We ran HISS on interstitial O in amorphous In-Zn oxide (In:Zn = 1:3) (at a site where it rests at charge 0 as a peroxide ion, with O bonded to Zn at 2.06 Å, Zn at 2.06 Å, In at 2.40 Å, and O bonded to Zn at 1.96 Å, Zn at 2.16 Å, Zn at 2.24 Å) (remark: a learned potential made the glass; not checked against measurements, and a related check on crystals missed; a single hole may be bound too weakly; one site in one model; a lower form of another sort isn't counted) and found that its transition level below conduction band (0/-1) is 0.03 eV and its transition level above valence band (0/-1) is 2.99 eV. We ran HSE06 (relaxed in HSE06) on an interstitial O2 molecule in amorphous In-Ga-Zn oxide (In:Ga:Zn = 4:1:1) (at a site beside a void where it rests at charge 0 as a triplet O2 molecule, with O bonded to no metal, and O bonded to In at 2.48 Å) (remark: a learned potential made the glass; not checked against measurements, and a related check on crystals missed; one site in one model; includes a lasting rearrangement of the glass) and found that its transition level below conduction band (0/-2) is 0.47 eV, its transition level below conduction band (0/-1) is 0.63 eV and its transition level below conduction band (-1/-2) is 0.30 eV. We ran DD-PBE0 on a single O2 molecule in an interstitial position in low-density (5.24 g/cm³) amorphous InGaZnO4 (adjacent to a void, where the charge 0 state is a triplet O2 molecule with no metal bound to either O) (remark: a learned potential made the glass; not checked against measurements, and a related check on crystals missed; one site in one model) and found that its transition level below conduction band (0/-2) is 0.75 eV, its transition level below conduction band (0/-1) is 0.28 eV and its transition level below conduction band (-1/-2) is 1.22 eV. When a-InGaZnO (In:Ga:Zn = 1:1:2) with one O atom replaced by F (where the host O atom was bonded to Zn at 1.94 and 2.00 Å, to In at 2.12 Å and to Ga at 2.14 Å) is calculated with DFT-HSE06 (remark: a learned potential made the glass; not checked against measurements; one site in one model; includes a lasting rearrangement of the glass), the transition level below conduction band (+1/-1) is -0.56 eV. When interstitial O in amorphous In-Ga-Zn oxide (In:Ga:Zn = 1:2:1) (at a site where it rests at charge 0 as a peroxide ion, with O bonded to Zn at 2.04 Å, Zn at 2.04 Å, Zn at 2.05 Å, and O bonded to Ga at 2.01 Å, In at 2.20 Å) is calculated with HSE06 (relaxed in HSE06) (remark: a learned potential made the glass; not checked against measurements, and a related check on crystals missed; one site in one model), the transition level below conduction band (0/-1) is 0.64 eV and the transition level above valence band (0/-1) is 2.11 eV. We ran DFT-r2SCAN on substitutional Cl on the O site in amorphous In-Ga-O (In:Ga = 1:1) (O site, d(Ga–O) = 1.85, 1.88, 2.04 Å in the defect-free cell) (remark: a learned potential made the glass; not checked against measurements; one site in one model; the ion has left its site, so it's more like an interstitial near a neutral vacancy; includes a lasting rearrangement of the glass) and found that its transition level below conduction band (+1/-1) is -1.06 eV. We ran DFT-HSE06 on oxygen interstitial defect in a-In-Ga-O, In/Ga = 2/1 (at a site where it rests at charge 0 as a peroxide ion, with O bonded to Ga at 2.03 Å, In at 2.17 Å, In at 2.58 Å, and O bonded to Ga at 2.13 Å, In at 2.23 Å) (remark: a learned potential made the glass; not checked against measurements, and a related check on crystals missed; a single hole may be bound too weakly; one site in one model) and found that its transition level below conduction band (0/-1) is -0.28 eV, its transition level below conduction band (-1/-2) is 1.19 eV, its transition level above valence band (0/-1) is 2.72 eV and its transition level above valence band (-1/-2) is 1.25 eV. We ran HSE06 (relaxed in HSE06) on a-InGaZnO (In:Ga:Zn = 1:3:2) with one O atom replaced by N (O site originally coordinated by two Ga at 1.84 and 1.85 Å and one Zn at 1.99 Å) (remark: a learned potential made the glass; not checked against measurements, and a related check on crystals missed; the RPA puts such levels lower in energy; one site in one model) and found that its transition level below conduction band (+1/-1) is 1.09 eV. When substitutional N on the O site in amorphous Ga-Zn-O (Ga:Zn = 5:1) (O site, d(Ga–O) = 1.87, 1.93, 1.95 Å in the defect-free cell) is calculated with DFT-r2SCAN (remark: a learned potential made the glass; not checked against measurements, and a related check on crystals missed; a single hole may be bound too weakly; one site in one model), the transition level below conduction band (+1/0) is 1.26 eV, the transition level below conduction band (0/-1) is 1.05 eV, the transition level above valence band (+1/0) is 0.85 eV and the transition level above valence band (0/-1) is 1.06 eV. When interstitial O in amorphous In-Ga-Zn-O with an In:Ga:Zn atomic ratio of 5:1:3 (at a site where it rests at charge 0 as a peroxide ion, with O bonded to Zn at 2.02 Å, Zn at 2.10 Å, In at 2.23 Å, and O bonded to Zn at 2.00 Å, In at 2.31 Å) is calculated with DFT-HSE06 (remark: a learned potential made the glass; not checked against measurements, and a related check on crystals missed; a single hole may be bound too weakly; one site in one model), the transition level below conduction band (0/-1) is 0.68 eV, the transition level below conduction band (-1/-2) is 1.02 eV, the transition level above valence band (0/-1) is 1.42 eV and the transition level above valence band (-1/-2) is 1.08 eV. We ran HSE06 (relaxed in HSE06) on a-InGaZnO (In:Ga:Zn = 5:1:6) with one O atom replaced by N (first coordination shell of the O site before defect formation: Zn 2.02 Å, In 2.14 Å, Zn 2.24 Å, In 2.36 Å) (remark: a learned potential made the glass; not checked against measurements, and a related check on crystals missed; the RPA puts such levels lower in energy; one site in one model) and found that its transition level below conduction band (+1/-1) is 0.27 eV. When a-InGaZnO (In:Ga:Zn = 2:1:1) with one O atom replaced by N (O site with Ga–O = 1.87 Å and In–O = 2.05, 2.14 Å before defect formation) is calculated with HSE06 (relaxed in HSE06) (remark: a learned potential made the glass; not checked against measurements, and a related check on crystals missed; the RPA puts such levels lower in energy; one site in one model), the transition level below conduction band (+1/-1) is 0.88 eV.